Calculated properties

Formula	Space group	Method	Result
tetragonal Ba2InRh4Sb3	P-4m2, #115	r2SCAN	5p orbital population per Ba atom (occupied states) 6.0; centre of gravity of the occupied Ba 5p states with respect to the Fermi energy -13.31 eV; 4d orbital population per Rh atom (occupied states) 8.6; centre of gravity of the occupied Rh 4d states with respect to the Fermi energy -2.29 eV; 5s orbital population per In atom (occupied states) 1.3; centre of gravity of the occupied In 5s states with respect to the Fermi energy -5.76 eV
orthorhombic CuGa3Zr4	Pmm2, #25	r2SCAN	unscreened plasma frequency 3.48 eV; v_F,rms 3.14 ×10⁵ m/s; resistivity–mean free path product (ρλ) 13.4 ×10⁻¹⁶ Ω m²; minimum unscreened plasma frequency 2.51 eV; max. plasma freq. 4.47 eV; best-axis ρλ 8.41 ×10⁻¹⁶ Ω m²
zircon-type YAsO4	I41/amd	r2SCAN shifted to the HSE06 gap	ordinary refractive index at 589 nm 1.78; index of refraction along c at a wavelength of 589 nm 1.87
triclinic C13H9Cl2NO3S	P-1, #2	r2SCAN+rVV10	m_e* 13.00 m_0